Simulation summary

At the DD-r2SCAN level, a vacancy–hafnium defect pair (V(Ga)–Hf(Ga)) in beta-Ga2O3 (C2/m, #12) (on the Ga site with 4 O neighbours at a mean 1.84 Å and the Ga site with 4 O neighbours at a mean 1.84 Å, net spin 1 μB at charge -1 and 0 μB at charge -2, in a metastable form at charge -1) (remark: it has rearranged away from the named sites; one charge is never the lowest (negative U); such values missed their lab check) shows an emission FWHM at 0 K for electron capture in charge state -1 of 0.60 eV. According to HISS, an oxygen vacancy (V(O)) in cubic Sc2O3 (Ia-3, #206) (net spin 1 μB at charge +1 and 0 μB at charge 0) (remark: such values missed their lab check) has an emission FWHM at 0 K for electron capture in charge state +1 of 0.54 eV and a free-to-bound emission linewidth at 0 K (hole capture in charge state 0) of 0.57 eV. According to DD-r2SCAN, a technetium-on-silicon substitution (Tc(Si)) in beta-Si3N4 (net spin 0 μB at charge -1 and 1 μB at charge -2) (remark: a lower electronic state was found; such values missed their lab check) has a free-to-bound emission linewidth at 0 K (hole capture in charge state -2) of 0.55 eV. According to HISS, a tungsten-on-gallium substitution (W(Ga)) in ZB GaAs (net spin 2 μB at charge +1 and 1 μB at charge 0) (remark: the spin is unsure; such values missed their lab check) has an emission FWHM at 0 K for electron capture in charge state +1 of 0.10 eV and a free-to-bound emission linewidth at 0 K (hole capture in charge state 0) of 0.10 eV. According to r2SCAN, a gold-on-hafnium substitution (Au(Hf)) in HfZrO4 (Pc, #7) (net spin 1 μB at charge -4 and 0 μB at charge -5, in a metastable form at charge -4) (remark: one charge is never the lowest (negative U); it has rearranged away from the named sites; an unsure charge correction; the host also self-traps holes; such values missed their lab check) has a free-to-bound emission linewidth at 0 K (hole capture in charge state -5) of 0.44 eV. At the HSE06 level, In on Si's site next to In on Si's site in diamond cubic Si (Fd-3m) (net spin 0 μB at charge 0 and 1 μB at charge -1) (remark: such values missed their lab check) shows a free-to-bound emission linewidth at 0 K (hole capture in charge state -1) of 0.13 eV. According to HISS, Ga on Si's site next to interstitial H in 4H-SiC (P63mc) (on the quasi-cubic site of Si, net spin 1 μB at charge -1 and 0 μB at charge -2) (remark: one charge is never the lowest (negative U); the pair isn't bound at some charges; such values missed their lab check) has an emission FWHM at 0 K for electron capture in charge state -1 of 0.61 eV and a free-to-bound emission linewidth at 0 K (hole capture in charge state -2) of 0.52 eV. According to HISS, a nitrogen-on-oxygen substitution (N(O)) in rhombohedral LaAlO3 (R-3c, #167) (net spin 2 μB at charge +1 and 1 μB at charge 0) (remark: one charge is never the lowest (negative U); the spin is unsure; such values missed their lab check) has an emission FWHM at 0 K for electron capture in charge state +1 of 0.54 eV and a free-to-bound emission linewidth at 0 K (hole capture in charge state 0) of 0.51 eV. According to HISS, a platinum-on-gallium substitution (Pt(Ga)) in zincblende GaP (net spin 1 μB at charge 0 and 0 μB at charge -1) (remark: the spin is unsure; a lower electronic state was found; such values missed their lab check) has an emission FWHM at 0 K for electron capture in charge state 0 of 0.13 eV and a free-to-bound emission linewidth at 0 K (hole capture in charge state -1) of 0.15 eV. According to DD-r2SCAN, a silver-on-indium substitution (Ag(In)) in bixbyite In2O3 (on the In site with 6 O neighbours at a mean 2.19 Å, net spin 0 μB at charge 0 and 1 μB at charge -1) (remark: the host also self-traps holes; such values missed their lab check) has a free-to-bound emission linewidth at 0 K (hole capture in charge state -1) of 0.47 eV. According to HISS, a vacancy–boron defect pair (V(N)–B(Ga)) in hexagonal GaN (net spin 1 μB at charge +2 and 0 μB at charge +1, in a metastable form at charge +1) (remark: one charge is never the lowest (negative U); such values missed their lab check) has an emission FWHM at 0 K for electron capture in charge state +2 of 0.43 eV. According to r2SCAN, a vanadium-on-zirconium substitution in monoclinic ZrO2 (P2_1/c, #14) (net spin 0 μB at charge +1 and 1 μB at charge 0) (remark: the host also self-traps holes; such values missed their lab check) has a free-to-bound emission linewidth at 0 K (hole capture in charge state 0) of 0.44 eV. At the r2SCAN level, a silver-on-indium substitution (Ag(In)) in zincblende InP (net spin 2 μB at charge 0 and 1 μB at charge -1) (remark: such values missed their lab check) shows an emission FWHM at 0 K for electron capture in charge state 0 of 0.10 eV and a free-to-bound emission linewidth at 0 K (hole capture in charge state -1) of 0.09 eV. At the HISS level, a phosphorus–boron defect pair (P(Si)–B(Si)) in low quartz (SiO2) (net spin 1 μB at charge -1 and 0 μB at charge -2, in a metastable form at charge -2) (remark: one charge is never the lowest (negative U); the pair isn't bound at some charges; such values missed their lab check) shows a free-to-bound emission linewidth at 0 K (hole capture in charge state -2) of 0.68 eV. According to DD-r2SCAN, a vacancy–silicon defect pair (V(O)–Si(Zn)) in wurtzite ZnO (net spin 1 μB at charge +3 and 0 μB at charge +2) (remark: one charge is never the lowest (negative U); the pair isn't bound at some charges; such values missed their lab check) has an emission FWHM at 0 K for electron capture in charge state +3 of 0.34 eV and a free-to-bound emission linewidth at 0 K (hole capture in charge state +2) of 0.42 eV. According to HSE06, a hydrogen–hafnium defect pair (H(i)–Hf(Al)) in corundum (Al2O3) (net spin 0 μB at charge 0 and 1 μB at charge -1) (remark: such values missed their lab check) has a free-to-bound emission linewidth at 0 K (hole capture in charge state -1) of 0.73 eV.